Computed values

Cl substituting for Al at the Σ9 (221)[1-10] symmetric tilt grain boundary in CsCl-type NiAl, 4.06 solute atoms per nm² / LAK + Landauer transport (remark: the same calculation in r2SCAN missed its lab check on pure metals' clean boundaries; a lower structure may exist; may not be converged) / RA_doped − RA_clean 0.42 fΩ m² / areal resistance 1.60 fΩ m² / mean electron reflection probability 62.9 % / ballistic Landauer conductance per unit area 0.3928 ×10¹⁵ S/m²
Ag at the Σ9 (221)[1-10] symmetric tilt grain boundary in bcc Mo, substitutional (Mo replaced), solute loading 3.36 atoms per nm² / r2SCAN + Landauer transport (remark: this method missed its lab check on pure metals' clean boundaries; may not be converged) / RA_doped − RA_clean 0.024 fΩ m² / areal resistance 0.918 fΩ m² / mean electron reflection probability 52.4 % / ballistic Landauer conductance per unit area 0.5705 ×10¹⁵ S/m²
manganese at a Σ5 coincidence-site-lattice symmetric tilt boundary in fcc Cu, (310) plane and [001] tilt axis, substitutional (Cu replaced), solute loading 4.95 atoms per nm² / LDA + Landauer transport (remark: the same calculation in r2SCAN missed its lab check on pure metals' clean boundaries; the functionals differ widely on the added resistance; what a magnetic solute adds depends strongly on the functional; may not be converged) / RA_doped − RA_clean 0.11 fΩ m² / areal resistance 0.258 fΩ m² / mean electron reflection probability 22.8 % / ballistic Landauer conductance per unit area 0.8853 ×10¹⁵ S/m²
O at an interstitial site of the asymmetric 31° (-5 -3 4)/(-3 2 1) grain boundary in θ-CuAl2, rank 2 among 88 sites, lowest MLIP energy first, solute density 0.91 nm⁻² / PBEsol + Landauer transport (remark: the same calculation in r2SCAN missed its lab check on pure metals' clean boundaries) / RA_doped − RA_clean 0.059 fΩ m² / areal resistance 0.990 fΩ m² / mean electron reflectivity seen from the (-5 -3 4) grain 50.0 % / mean electron reflectivity seen from the (-3 2 1) grain 48.4 % / ballistic Landauer conductance per unit area 0.4972 ×10¹⁵ S/m²